Calculated properties

In4PAsSb2 (Pmm2, orthorhombic), under 6 GPa pressure
functional: PET-OMat-S (machine-learned potential)
remark: without LO-TO splitting
highest zone-center phonon frequency: 311 cm-1

Sc7ZrSb4 (I-42m, tetragonal)
functional: PBEsol
longitudinal speed of sound in a polycrystal: 5.052 km/s
transverse speed of sound in a polycrystal: 2.806 km/s
elastic Debye temperature: 330.0 K

TiTaGaC (P-3m1), on the lattice of HfTaGaC
functional: r²SCAN
remark: without LO-TO splitting
highest zone-center phonon frequency: 623 cm-1

GaAlSSe2 (R3m, rhombohedral)
functional: OFR2
remark: doubtful
mean electron effective mass: 0.18 m_e

CaCu2GaAl (I-4m2)
functional: r²SCAN
density of states within about 0.2 eV of the Fermi level: 0.439 states/eV per atom
Drude plasma energy (mean over directions): 6.707 eV
Drude plasma energy (in the basal plane): 7.110 eV
Drude plasma energy (along c): 5.817 eV
resistivity times mean free path, ρλ (mean over directions): 9.282 10⁻¹⁶ Ω m²
resistivity times mean free path, ρλ (in the basal plane): 8.235 10⁻¹⁶ Ω m²

Hg3PbTe4 (P-43m, cubic)
functional: revTPSS
volume: 38.7 Å³/atom

AlGa2In2As5 (I-4m2, tetragonal), +1.6% biaxial strain parallel to (001), zero out-of-plane strain
functional: PBEsol
remark: doubtful: the gap is so narrow that the bands may be crossed or inverted
computed band gap: 0.08 eV

Al2In2S2TeSe (Pm, monoclinic)
functional: LDA
mean electron effective mass: 0.31 m_e

PbSn3Te4 (Pm-3m, cubic)
functional: optB88-vdW
formation energy: -0.34 eV/atom

Al2GaNiAu2Ti3 (Amm2, orthorhombic)
functional: HSE12s
density of states within about 0.2 eV of the Fermi level: 0.386 states/eV per atom

SnPdLa (P-6m2, hexagonal)
functional: r2SCAN+SOC
volume: 25.2 Å³/atom

Zn3Hg2Se4Te (R3m, rhombohedral), -0.5% equibiaxial strain in (0001)
functional: SevenNet-l3i5+D3(BJ) (machine-learned potential)
volume: 26.3 Å³/atom